Computed values

Formula  System  Functional  Remark  Maxwellian electron-impact ionization rate coefficient at Te = 2 eV [m³/s]  Maxwellian electron-impact ionization rate coefficient at Te = 3 eV [m³/s]  Maxwellian electron-impact ionization rate coefficient at Te = 5 eV [m³/s]  Maxwellian electron-impact ionization rate coefficient at Te = 10 eV [m³/s]
gaseous RhMeF  name: fluoro(methyl)rhodium  binary-encounter-Bethe (BEB) theory on G0W0 levels//ωB97X-D3(BJ)  not checked against measurements  3.7e-16  2.8e-15  1.7e-14  8e-14
gaseous SnF(OH)3  name: fluorotrihydroxotin  binary-encounter-Bethe (BEB) theory on G0W0 levels//ωB97X-D3(BJ)  not checked against measurements  7.7e-17  9.5e-16  8.4e-15  5.5e-14
gaseous Si(vinyl)F  name: fluoro(vinyl)silicon  binary-encounter-Bethe (BEB) theory on G0W0 levels//ωB97X-D3(BJ)  not checked against measurements  3e-16  2.2e-15  1.3e-14  6.6e-14
gaseous OsOCl  name: chlorooxoosmium  binary-encounter-Bethe (BEB) theory on G0W0 levels//ωB97X-D3(BJ)  not checked against measurements  4e-16  2.9e-15  1.7e-14  8e-14
gaseous c-C6H12  name: cyclohexane  binary-encounter-Bethe (BEB) theory on G0W0 levels//ωB97X-D3(BJ)  not checked against measurements  2.8e-16  2.8e-15  2e-14  1.1e-13
gaseous SnBr3I  name: tribromoiodotin  binary-encounter-Bethe (BEB) theory on G0W0 levels//ωB97X-D3(BJ)  not checked against measurements  7.1e-16  6e-15  3.8e-14  1.8e-13
gaseous SiMeCl3  name: trichloro(methyl)silane  binary-encounter-Bethe (BEB) theory on G0W0 levels//ωB97X-D3(BJ)  not checked against measurements  2.2e-16  2.4e-15  1.9e-14  1.1e-13
gaseous InCl(OH2)  name: aquachloroindium  binary-encounter-Bethe (BEB) theory on G0W0 levels//ωB97X-D3(BJ)  not checked against measurements  4.5e-16  3.2e-15  1.8e-14  8.3e-14
gaseous SiMe3F  name: fluorotrimethylsilane  binary-encounter-Bethe (BEB) theory on G0W0 levels//ωB97X-D3(BJ)  not checked against measurements  1.6e-16  1.7e-15  1.4e-14  8.2e-14
gaseous Ti(CH2tBu)Cl3  name: trichloro(neopentyl)titanium  binary-encounter-Bethe (BEB) theory on G0W0 levels//ωB97X-D3(BJ)  not checked against measurements  4.6e-16  4.6e-15  3.4e-14  1.9e-13
gaseous C2F5CH2OH  name: 2,2,3,3,3-pentafluoro-1-propanol  binary-encounter-Bethe (BEB) theory on G0W0 levels//ωB97X-D3(BJ)  not checked against measurements  4.9e-17  6.7e-16  7e-15  5.4e-14
gaseous SeH(NiPr2)  name: (diisopropylamido)hydridoselenium  binary-encounter-Bethe (BEB) theory on G0W0 levels//ωB97X-D3(BJ)  not checked against measurements  8.4e-16  6e-15  3.6e-14  1.8e-13
gaseous NiMe2(tmeda)  name: dimethyl(tetramethylethylenediamine)nickel  binary-encounter-Bethe (BEB) theory on G0W0 levels//ωB97X-D3(BJ)  not checked against measurements  2e-15  1.1e-14  5.4e-14  2.5e-13
gaseous Ga(SH)  name: (sulfanyl)gallium  binary-encounter-Bethe (BEB) theory on G0W0 levels//ωB97X-D3(BJ)  not checked against measurements  5.4e-16  3.5e-15  1.8e-14  7.3e-14
gaseous GaH2(NHMe)  name: dihydrido(methylamido)gallium  binary-encounter-Bethe (BEB) theory on G0W0 levels//ωB97X-D3(BJ)  not checked against measurements  2.9e-16  2.2e-15  1.4e-14  6.8e-14
gaseous Mo(PhEt)2  name: bis(ethylbenzene)molybdenum  binary-encounter-Bethe (BEB) theory on G0W0 levels//ωB97X-D3(BJ)  not checked against measurements  6.9e-15  2.8e-14  1.1e-13  4.4e-13
gaseous Si(nBu)Cl2  name: butyldichlorosilicon  binary-encounter-Bethe (BEB) theory on G0W0 levels//ωB97X-D3(BJ)  not checked against measurements  4.9e-16  4.1e-15  2.8e-14  1.5e-13
gaseous Nb(NH2)5  name: pentaamidoniobium  binary-encounter-Bethe (BEB) theory on G0W0 levels//ωB97X-D3(BJ)  not checked against measurements  9.8e-16  6.5e-15  3.6e-14  1.6e-13
gaseous SeO3  name: selenium trioxide  binary-encounter-Bethe (BEB) theory on Hartree-Fock orbitals with an ωB97M-V threshold  not checked against measurements  2.4e-17  3.6e-16  3.8e-15  2.9e-14
gaseous HfCl3  name: hafnium trichloride  binary-encounter-Bethe (BEB) theory on G0W0 levels//ωB97X-D3(BJ)  not checked against measurements  4.4e-16  3.4e-15  2.2e-14  1.1e-13
gaseous V(tBu)Cl3  name: (tert-butyl)trichlorovanadium  binary-encounter-Bethe (BEB) theory on Hartree-Fock orbitals with an ωB97M-V threshold  not checked against measurements  3.6e-16  3.3e-15  2.4e-14  1.4e-13
gaseous Ir(MeCp)(C2H4)  name: (ethylene)(methylcyclopentadienyl)iridium  binary-encounter-Bethe (BEB) theory on G0W0 levels//ωB97X-D3(BJ)  not checked against measurements  2.2e-15  1.2e-14  5.7e-14  2.4e-13
gaseous InMe2(NHtBu)  name: (tert-butylamido)dimethylindium  binary-encounter-Bethe (BEB) theory on G0W0 levels//ωB97X-D3(BJ)  not checked against measurements  8.1e-16  5.9e-15  3.6e-14  1.8e-13
gaseous AsOF3  name: trifluorooxoarsenic  binary-encounter-Bethe (BEB) theory on G0W0 levels//ωB97X-D3(BJ)  not checked against measurements  2.7e-17  3.9e-16  4.1e-15  3.2e-14
gaseous SiH2F  name: fluorosilyl radical  binary-encounter-Bethe (BEB) theory on G0W0 levels//ωB97X-D3(BJ)  not checked against measurements  1.4e-16  1e-15  6.5e-15  3.3e-14
gaseous InMe2(NMe3)  name: dimethyl(trimethylamine)indium  binary-encounter-Bethe (BEB) theory on G0W0 levels//ωB97X-D3(BJ)  not checked against measurements  1.7e-15  8.4e-15  4e-14  1.8e-13
gaseous GaCl2(OSiMe3)  name: dichloro(trimethylsiloxo)gallium  binary-encounter-Bethe (BEB) theory on G0W0 levels//ωB97X-D3(BJ)  not checked against measurements  3.6e-16  3.6e-15  2.7e-14  1.5e-13
gaseous Hf(OMe)3  name: trimethoxohafnium  binary-encounter-Bethe (BEB) theory on G0W0 levels//ωB97X-D3(BJ)  not checked against measurements  1.4e-15  6.9e-15  3.3e-14  1.5e-13
gaseous TaH4  name: tantalum tetrahydride  binary-encounter-Bethe (BEB) theory on G0W0 levels//ωB97X-D3(BJ)  not checked against measurements  4.2e-16  2.8e-15  1.5e-14  6.8e-14
gaseous SbCl2(NiPr2)  name: dichloro(diisopropylamido)antimony  binary-encounter-Bethe (BEB) theory on G0W0 levels//ωB97X-D3(BJ)  not checked against measurements  7.8e-16  6.4e-15  4.2e-14  2.2e-13
gaseous Hf(O)H2  name: dihydridooxohafnium  binary-encounter-Bethe (BEB) theory on G0W0 levels//ωB97X-D3(BJ)  not checked against measurements  2.6e-16  2.1e-15  1.3e-14  6.1e-14
gaseous SnHF2  name: difluorohydridotin  binary-encounter-Bethe (BEB) theory on G0W0 levels//ωB97X-D3(BJ)  not checked against measurements  8.1e-17  7.9e-16  6.1e-15  3.6e-14